DFT results

AM05 predicts that Cs2CrClBr5 in I4mm (spins alternating (101) planes) has a magnetic moment per atom of 0.0 μB/atom.

DFT (PBEsol) predicts that Fe₃Pb in P6₃/mmc has a magnetic moment per atom of 1.8 μB/atom.